First-principles data

monoclinic HfO2 (P21/c, no. 14), (C_O–C_O) defect complex, charge 0, on the O site with 4 Hf at 2.14 to 2.25 Å and the O site with 3 Hf at 2.04 to 2.14 Å, atom: Hf with 5 O at 2.02 to 2.42 Å and 2 C at 2.14 to 2.18 Å, 2.1 Å from the defect by HSE06 ΔSCF on r2SCAN geometries (remark: such values missed their lab check, which had only other elements; the frozen core may make Hf's shifts 10 to 20% too large) => Hf 4f binding energy shift with respect to the pristine bulk -1.39 eV
hafnon (HfSiO4), point defect B_Si, charge -1, atom: Hf with 8 O at 2.11 to 2.38 Å, 2.8 Å from the defect by r2SCAN ΔSCF (remark: such values missed their lab check, which had only other elements; the frozen core may make Hf's shifts 10 to 20% too large) => Hf 4f binding energy shift with respect to the pristine bulk -0.50 eV, initial-state component of the hafnium 4f XPS chemical shift, referenced to the defect-free host -0.46 eV, final-state contribution to the Hf 4f core-level shift relative to the perfect crystal -0.04 eV